DFT results

Calculations on Y4PtS2 (Cmcm) with r2SCAN yield a Js of 0.031 T and a spin polarization ratio at the Fermi level of -6 %.

Calculations on Fe₃CoPt₄ (Pmma, #51) with r2SCAN yield a Js of 1.39 T and a spin polarization ratio at the Fermi level of -54 %.

With r2SCAN, we obtain for Cr3Ni12In (P4/mmm) a Js of 0.37 T and a spin polarization ratio at the Fermi level of 85 %.

With r2SCAN, we obtain for Zr₃InN (P-1, #2) a Js of 0.063 T and a spin polarization ratio at the Fermi level of -7 %.

Calculations on Rb2Ni3NpS6 (Fmmm) with r2SCAN yield a Js of 0.12 T.

With r2SCAN, we obtain for HfMnRhPt (I-4m2) a Js of 0.86 T and a spin polarization ratio at the Fermi level of -14 %.

With r2SCAN, we obtain for NiSbS (Pmn21) a Js of 0.10 T and a spin polarization ratio at the Fermi level of -22 %.

With r2SCAN, we obtain for Zr₆SnBi (Pm-3, #200) a Js of 0.018 T and a spin polarization ratio at the Fermi level of -5 %.

Calculations on GeV4Se8 (I-4m2) with r2SCAN yield a Js of 0.32 T and a spin polarization ratio at the Fermi level of 84 %.

Calculations on TlCoPaSe3 (Cmcm) with r2SCAN+rVV10 yield a Js of 0.077 T and a spin polarization ratio at the Fermi level of -100 %.

With r2SCAN, we obtain for MnGa (I4₁/amd, #141) a Js of 1.29 T and a spin polarization ratio at the Fermi level of -35 %. As measured, MnGa (L1_0, P4/mmm) has a saturation magnetisation of 0.78 T.

With r2SCAN, we obtain for V₃MoFe₂ (P4/mmm, #123) a Js of 0.23 T and a spin polarization ratio at the Fermi level of 23 %.

With r2SCAN+U, we obtain for Ce2U2O7 (Fd-3m) a Js of 0.40 T.

With r2SCAN+U, we obtain for CaMn₃O(PO₄)₃ (P2₁/m, #11) a Js of 0.60 T.

Calculations on InPu₂Cl₆ (P-31m, #162) with r2SCAN+rVV10 yield a Js of 0.44 T.

Calculations on V₃BO₆ (Pnma, #62) with r2SCAN+U yield a Js of 0.72 T.

Calculations on CsCe2Br6 (P-31m) with r2SCAN+U yield a Js of 0.084 T.

Calculations on MnNiP₆ (C2/m, #12) with r2SCAN yield a Js of 0.094 T and a spin polarization ratio at the Fermi level of -88 %.

With r2SCAN, we obtain for ZnMn2Se4 (Fd-3m) a Js of 0.62 T and a spin polarization ratio at the Fermi level of 100 %.

Calculations on Ag5Ni2F12 (C2/m) with r2SCAN+U yield a Js of 0.13 T.

Calculations on CrCo2Ir (Cmcm) with r2SCAN yield a Js of 0.23 T and a spin polarization ratio at the Fermi level of -46 %.

With r2SCAN+U, we obtain for Ba₂CuMnAl₂F₁₄ (C2/c, #15) a Js of 0.18 T.

With r2SCAN, we obtain for YbHfIr2 (P4/mmm) a Js of 0.067 T and a spin polarization ratio at the Fermi level of -74 %.

Calculations on CsSrCrS₄ (P2₁/m, #11) with r2SCAN+rVV10 yield a Js of 0.061 T and a spin polarization ratio at the Fermi level of 100 %.